Calculated properties

When Rh replacing Ti in titanium disilicide (space group #70) (a < b < c axis setting) is calculated with r²SCAN (remark: not checked against measurements), the formation energy relative to that of Rh's most stable site (extreme Ti-rich limit, where a native defect costs no energy) is 0.51 eV, the formation energy relative to that of Rh's most stable site (extreme Si-rich limit, where a native defect costs no energy) is 0.00 eV and the formation energy relative to that of Rh's most stable site (chemical potentials midway between their two extremes) is 0.00 eV.